At the optB86b-vdW on r2SCAN geometries level, solute Ti atoms in niobium trialuminide (I4/mmm) (rich limits from the elemental reference phases or the onset of spontaneous vacancy formation, neglecting secondary compound phases) (remark: the same calculation in r2SCAN missed its lab check; this route is in doubt) shows an equilibrium activation energy of diffusion by Al vacancies, from its most stable site (Nb-rich) of 2.64 eV and an equilibrium activation energy of diffusion by Al vacancies, from its most stable site (Al-rich) of 5.26 eV. According to HISS, a defect pair of a sulfur-on-nitrogen substitution and a fluorine-on-nitrogen substitution (SN–FN) in alpha-gallium nitride (total magnetic moment 0 μB for q = +3 and 1 μB for q = +2, metastable configuration at q = +3) (remark: one charge is never the lowest (negative U); the pair isn't bound at some charges) has a mass-weighted displacement ΔQ between the charge states (+3/+2) of 4.12 amu^½ Å and a largest displacement of an atom between the charge states (+3/+2) of 0.66 Å. According to optB88-vdW//rev-vdW-DF2, the reaction Mo(CO)2* → Mo(CO)* + CO* on Mo/Si-terminated tetragonal MoSi2(110) (remark: this method puts whole depositions too far uphill) has a reaction energy (each species adsorbed separately) of 0.37 eV. According to r2SCAN on r2SCAN+rVV10 geometries, an O atom (in a molecule with no bond to the surface; bonded to C; accepting an H bond from N, accepting an H bond from O) of intact adsorbed 2,2,6,6-tetramethyl-3,5-heptanedione (enol) on (0001) surface of β-Si3N4 with NH2 and NH coverages of 6.0 and 6.0 nm⁻² (0.67 nm⁻² coverage) (remark: less sure, as electrons probably drifted into a level that the hole pulls down) has a Bader charge of O (with the core hole, counting its charge) of -0.71 e and an adsorbate's gain of Bader electrons with the core hole (which overstates the charge transfer) of 0.08. According to rev-vdW-DF2, the band of the antisymmetric C-H stretch of CH3 bonded to Si (2 modes per cell) at the reacting site after the step SiHMe3 → SiMe3* + H* on clean Mo(110) surface (A_cell = 1.1 nm²) (remark: such values missed their lab check in r2SCAN+rVV10; the product may have lower forms) has a harmonic wavenumber (intensity-weighted mean) of 3004 cm-1. At the TASK on r2SCAN geometries level, ZnO (P63mc) with P on 6.25% of the Zn sites (2.6×10²¹ cm⁻³) (periodic array of neutral dopants, at the undoped r2SCAN lattice, site symmetry m, no spin-orbit coupling) (remark: the same calculation in HSE06 missed its lab check) shows an optical effective mass along c (undoped host with as many electrons in rigid bands) of 0.545 m_e and an optical effective mass perpendicular to c (undoped host with as many electrons in rigid bands) of 0.567 m_e. At the TASK level, V_As near the Al2O3/As-terminated In0.5Ga0.5As(001) interface (distance into In0.5Ga0.5As from interface 1 of 6.8 Å, interface 1 being the upper (001) face of In0.5Ga0.5As with As termination, against Al2O3, neighbours 2 Ga + 2 In) (remark: one site in one model; the same calculation in HSE06 missed its lab check) shows a transition level above valence band of In0.5Ga0.5As (+1/-1) of 0.66 eV. At the rev-vdW-DF2 level, the band of the bend of OH bonded to Ga (the higher in wavenumber of 2 such; one mode per cell) at the reacting site before the step O-H* + O-ZnEt* → (O)2Zn* + C2H6 (earlier: ZnEt2 binds at O-H and loses Et as C2H6) on amorphous InGaZnO4 slab bearing 6.9 OH per square nanometer of surface (A_cell = 1.2 nm²) (remark: such values missed their lab check in r2SCAN+rVV10; one small patch, and a learned potential made the glass) shows a harmonic wavenumber of 861 cm-1. At the DD-PBE0 on HSE06 geometries level, a defect pair of the hydrogen interstitial and a hafnium-on-aluminum substitution (H_i–Hf_Al) in theta-aluminum oxide (q = -1, S = 1/2, 6-fold coordinated Al site with a mean O–Al distance of 1.93 Å, approximate Cs symmetry) shows a net spin on all the Al atoms of 0.24 electrons, a net spin on all the H atoms of 0.11 electrons, a net spin on all the Hf atoms of 0.36 electrons and a net spin on all the O atoms of 0.29 electrons. At the HSE06 on r2SCAN geometries level, an O atom (bonded to 3 In and 1 Zn; 3.40 Å from the defect) at interstitial H (charge -1; as a hydroxyl; nearest metals Zn at 2.4 Å, Zn at 2.5 Å, In at 2.7 Å, In at 2.8 Å and In at 3.0 Å) in a-InZnO (In:Zn = 2:1) (remark: such values missed their lab check; a learned potential made the glass; metals trap two of the electrons, and in HSE06 such forms are almost never as stable as charge +1; includes a lasting rearrangement of the glass) shows a quadrupole coupling C_Q of ¹⁷O of 2.89 MHz. According to harmonic transition-state theory on optB88-vdW//rev-vdW-DF2, dissociation of adsorbed RuCl4 into RuCl3* and Cl* on the Ru/Si-terminated (110) surface of CsCl-type RuSi at a H precoverage of 12.3 nm⁻² (lateral cell area: 0.97 nm²) (remark: the same calculation in rev-vdW-DF2 missed its lab check on clean surfaces' barriers; the saddle has no imaginary mode on a rigid slab; the layer rearranges into a higher form than its reference, and a lower one may exist; may be too fast, as any rise to the separated fragments isn't counted) has a log10 of the reaction probability per collision from the gas (300 °C, if the layer doesn't block it) of 0.0. According to CCSD(T)//ωB97X-D3(BJ), the gas-phase ion-pair dissociation e⁻ + NbF5(AsH3) → NbF4(AsH3)⁺ + F⁻ + e⁻ (remark: not checked against measurements) has a thermochemical threshold energy at 0 K of 9.36 eV. According to r2SCAN on r2SCAN+rVV10 geometries, a c-ZrO2 (111) slab in vacuum (Fm-3m, 5 cation layers) (adsorbate density 2 H2O/45 Å² on each face) (remark: not checked against measurements; the film left that phase as it relaxed, and what it became depends on the search) has an excess energy per surface area (mean of both faces, relative to the crystal and free H2O at 0 K) of -0.086 J/m² and an energy relative to the bulk monoclinic (P21/c) phase and free H2O at 0 K of 143.7 meV per cation. According to RPBE, an interfacial Ge dangling bond (Si₂Ge back-bonds) at SiO2 on unstrained Si0.25Ge0.75(001) (1.4 Å into the Si0.25Ge0.75 from interface 1, total charge 0, reaction: Ge• + NH3 → Ge-NH2 + H) (remark: one path at one site in one model; the released atom ends up bonded, not free; an end point may not be fully relaxed; not checked against measurements) has an energy of the transition state relative to the neutral dangling bond alone and NH3 in the gas of 2.39 eV. According to HSE06, Si on Hf's site next to a vacancy of Hf in HfSiO4 (I41/amd) (charge 0, spin 1, about C1 symmetry, nucleus: O with 1 Si at 1.70 Å and 1 Hf at 2.38 Å, 3.08 Å from the atom with the most spin) has a net p spin on the atom (in its PAW sphere) of 0.697 electrons. At the PBEsol ΔSCF on r2SCAN geometries level, a defect pair of substitutional tellurium and substitutional selenium (TeSi–SeSi) in diamond cubic silicon (charge +2, atom: Te with 3 Si at 2.58 Å, part of the defect) (remark: such values missed their lab check, which had only other elements; one k-point can split like atoms by about 0.3 eV) shows a core-level Te 3d binding-energy shift (relative to Te on Si's site at charge +2) of -0.69 eV. According to rev-vdW-DF2, the reaction CH2C(O)O* + O* → CHC(O)O* + OH* on the Pt(111) surface (remark: this method missed its lab check) has an activation barrier from the separately adsorbed reactants of 1.29 eV. At the harmonic transition-state theory on RPBE//rev-vdW-DF2 level, the elementary step Cu(dmap)2* → Cu(CH3N(CH3)CH2CH(CH2)O)(dmap)* + H* over Al-terminated θ-phase CuAl2(001) carrying 5.5 C2H5 nm⁻² (1.83 nm² cell, dmap: 1-dimethylamino-2-propoxide) (remark: the surface itself rearranges; the layer rearranges into a higher form than its reference, and a lower one may exist; may be too fast, as any rise to the separated fragments isn't counted) shows a log10 of the reaction probability per collision from the gas (300 °C, if the layer doesn't block it) of -46.7. At the ωB97M-V/C-PCM//B3LYP-D4 level, the solution-phase reaction SiF3(SiH2SiH3) + H2O → SiF3(OH) + Si2H6 (solvent: water) (solutes in molecular (undissociated) form, 1 M in pure water, implicit solvation only) (remark: checked against only a few measurements) shows a Gibbs energy of reaction at 25 °C of -121.8 kJ/mol. At the HSE06 on r2SCAN+rVV10 geometries level, antipolar orthorhombic (Pbca) Hf0.5Zr0.5O2 with Gd on 12.5% of the cation sites and compensating vacancies on 3.12% of the O sites (clamped to the polar phase's (111) plane at 0% biaxial strain, in its own lowest orientation, one quasi-random Hf14Zr14Gd4O62 cell) (remark: not checked against measurements) shows an energy relative to the polar Pca21 film of 1.1 meV per formula unit. At the rev-vdW-DF2 level, a bilayer van der Waals heterostructure of MgCl2 on PtSe2 in the antiparallel AbC BaC configuration (bottom-up stacking notation, uppercase anions, strained into a commensurate 1×1 cell) (remark: not checked against measurements; sensitive to the choice of valence shells) shows an energy relative to AbC AcB stacking of -1.63 meV per unit cell and an interlayer spacing between the facing atomic planes of 3.169 Å. At the r2SCAN with a full core hole level, an O atom (neighbours Ga at 1.85 Å (which has 4 O), Ga at 1.88 Å (4 O), Ga at 1.93 Å (4 O); 2.43 Å from the defect) at an O vacancy (charge +2; the missing O was bonded to 3 Ga; nearest metals Ga at 2.0 Å, Ga at 2.1 Å, Ga at 2.7 Å, Ga at 2.7 Å and Zn at 3.2 Å) in amorphous Ga-Zn oxide (Ga:Zn = 5:1) (1 eV broadening, energy scale calibrated to ZnO's measured peak) (remark: such values missed their lab check; a learned potential made the glass) shows an onset of the O K-edge absorption (where the cross-section reaches 0.25 Mb) of 532.91 eV, a centroid of the O K-edge absorption (over 528 to 548 eV) of 538.71 eV, a peak energy of the O K-edge absorption (1st of 2 peaks) of 534.4 eV and a peak energy of the O K-edge absorption (2nd of 2 peaks) of 537.4 eV. According to r2SCAN ΔSCF on r2SCAN+rVV10 geometries, a C atom (in a molecule with no bond to the surface; bonded to 4 C; one of 2 alike) of intact adsorbed 2,2,6,6-tetramethyl-3,5-heptanedione (enol) on OH-terminated α-cristobalite SiO2(101) bearing 4.9 single Si–OH groups per square nanometer (0.61 nm⁻² coverage) (remark: not checked against measurements) has a core-level C 1s binding-energy shift (relative to C bonded to 4 C in gaseous Hthd, a mean over 2 such atoms) of 0.20 eV, an initial-state part of the C 1s shift (relative to C bonded to 4 C in gaseous Hthd, a mean over 2 such atoms) of 0.78 eV and a final-state (screening) part of the C 1s shift (relative to C bonded to 4 C in gaseous Hthd, a mean over 2 such atoms) of -0.58 eV. According to RPBE//r2SCAN+rVV10, the reaction As4(g) → As4* (adsorption of a growth species) on adsorbate-free AlAs(001)-c(4×4)β (lateral cell size 1.28 nm²) (remark: not checked against measurements) has an adsorption energy (negative if bound) of 0.25 eV. According to r2SCAN on r2SCAN+rVV10 geometries, reacted SiH3(NiPr2) (split into C6H16NSi (on O) and H (on Zn)) on hydroxylated w-ZnO(0001) with a bridging OH coverage of 5.6 nm⁻² (0.92 nm⁻² coverage) (remark: the slab has an unscreened polarization field; other products may be lower) has a shift of the vacuum level by the adsorbate (relative to the adsorbate-free surface) of 0.73 eV. At the PBEsol level, copper interfacial diffusion at the coincidence-lattice interface of Rh(111) against Al-terminated Al2O3(0001) in its α phase (3:1 coincidence cell, rotation angle 30°, Al2O3 strained by -2.2% and -2.2%) (remark: the same calculation in r2SCAN missed its lab check; an idealized interface; the cell's two interfaces act on each other across the thin layer) shows a migration barrier of the pair of substitutional Cu and a vacancy on Rh sites (along [-101]) of 1.60 eV, a migration barrier of the pair of substitutional Cu and a vacancy on Rh sites (along [1-21]) of 1.60 eV, a migration barrier of the Cu interstitial or interstitialcy (along [-101]) of 1.32 eV and a migration barrier of the Cu interstitial or interstitialcy (along [1-21]) of 1.32 eV. At the PBEsol on HSE06 geometries level, a silver-on-silicon substitution (AgSi) in 4H-silicon carbide (P63mc) (4H polytype, charge -2, spin 1/2, on the hexagonal site of Si, about C1 symmetry, nucleus: C with 3 Si at 1.81 to 1.84 Å and 1 Ag at 2.15 Å, with the most spin) shows an isotropic ¹³C hyperfine coupling a of 24.0 MHz, an axial ¹³C hyperfine coupling b (A∥ = a + 2b) of 24.9 MHz and a net spin on the atom (in its Voronoi cell) of 0.259 electrons. According to r2SCAN on r2SCAN+rVV10 geometries, one Kr atom in glassy Ga2O3 (remark: not checked against measurements; a learned potential made the glass) has a solution energy at the lowest site (from the free gas, negative if bound, median over 5 cells) of 1.61 eV. According to one-shot HSE06 on r2SCAN+rVV10 orbitals and geometries, a free-standing (-111) slab of monoclinic (P21/c) Hf0.5Zr0.5O2 with 6 cation layers (Hf and Zr alternating plane by plane, bare surfaces, 2 Nd on Hf sites and 1 O vacancy per 44 Å² lateral cell, dopants in the middle layers) (remark: not checked against measurements; the k-mesh can miss a band edge; 4f levels left out) has an ionisation energy (face with the higher vacuum level) of 7.56 eV, an ionisation energy (face with the lower vacuum level) of 7.18 eV, an electron affinity (face with the higher vacuum level) of 2.91 eV, an electron affinity (face with the lower vacuum level) of 2.53 eV and a computed band gap (counting any surface states) of 4.7 eV. According to RPBE//rev-vdW-DF2, the reaction Rh(acac)3(g) + 69/4 O2(g) → Rh(s) + 15 CO2(g) + 21/2 H2O(g) (acac: acetylacetonate) (remark: this method missed its lab check, putting depositions too far uphill) has an electronic reaction energy of -70.82 eV, a reaction free energy with each gas at 1 bar (200 °C) of -75.26 eV, a reaction free energy with each gas at 1 bar (300 °C) of -76.22 eV and a reaction free energy with each gas at 1 bar (400 °C) of -77.19 eV. According to r²SCAN, beryllium diffusing by the vacancy mechanism in vanadium aluminum carbide (P63/mmc) (substituting for Al, as a complex with a vacant Al site) has a magnetic moment of Be (in the lowest state) of 0 μB, a relaxation volume (in the lowest state) of -4.9 Å³, a shortest Be-V distance (in the lowest state) of 2.70 Å and a shortest Be-Al distance (in the lowest state) of 2.83 Å. At the r2SCAN+rVV10 level, the reaction Zn-O + H2 → Zn-H + H-O of one molecule with one Zn-O bond in glassy ZnSnO3 (one typical site with d(Zn–O) = 1.99 Å, CN(attacked Zn) = 4 O, CN(leaving O) = 4 Zn, ∠Zn–O–Zn = 90°, 109° and 113° to this bond) (remark: not checked against measurements; a learned potential made the glass; the search is unsure in glasses with a metal) shows an energy of the molecule beside the bond before it reacts (relative to the free gas and the empty glass) of 1.15 eV.